First-principles data

compound	space group	method	result
Mn3Fe3BP2	P-62m, No. 189	PBE	density 6.98 g/cc; E_hull (compound itself excluded from the hull) 24 meV per atom; E_coh per atom 4.87 eV atom⁻¹; DOS at the Fermi level 0.63 per eV per atom
LiEuN	P42/mmc, No. 131	r2SCAN	density 5.82 g/cc; E_hull (compound itself excluded from the hull) 11 meV per atom; E_coh per atom 3.62 eV atom⁻¹; DOS at the Fermi level 0.25 per eV per atom
Zr3Co4Sn	Im-3m, No. 229	r2SCAN	density 8.11 g/cc; E_hull (compound itself excluded from the hull) 95 meV per atom; E_coh per atom 5.17 eV atom⁻¹; DOS at the Fermi level 0.46 per eV per atom
Cs2KAuSe2	Ibam	PBEsol	density 5.15 g/cc